At the DFT-r2SCAN level, cleavage on the (100) plane of PdSi (space group Pnma) (MnP-type structure, axes b < a < c, cut between atomic planes 0.83 Å apart, with Si outermost on both sides) shows a surface broken bond density Db of 37.8 per nm² and a longitudinal elastic constant normal to the plane of 261 GPa.